Computed values

DFT-LDA run on 1T-HfS₂, +1% [11̄00] uniaxial strain finished: calculated minimum vertical band gap = 1.572 eV
PET-MAD-S 1.6 (machine-learned potential) run on Ba₂AgAs in Fm3̄m, #225 (remark: without LO-TO splitting) finished: top zone-centre optical mode = 97 cm⁻¹
AM05 run on LaAgPt2Al2 in Cccm (remark: doubtful) finished: average DOS within approximately ±0.4 eV of the Fermi level = 0.543 states/eV per atom
PET-OMat-S (machine-learned potential) run on NbCo₅ in P6̄2m, #189 finished: minimum optical phonon frequency ω_min at the Γ point (imaginary modes negative) = 146.5 cm⁻¹
HSE06 hybrid DFT run on NaVI3 in P63/mmc (remark: not the ground state) finished: V/N = 38 A^3/atom
rev-vdW-DF2 run on BaPtInSn₂ in Imm2, #44, +1.6% equibiaxial strain in (001) finished: V/N = 29 A^3/atom
HSE06 hybrid DFT run on Sc4SnO2Se in P-6m2 finished: calculated band-gap energy = 0.0 eV
HSE06 hybrid DFT run on Fr₂Cs₃RbH₆ in Cm, #8 finished: calculated band-gap energy = 3.1 eV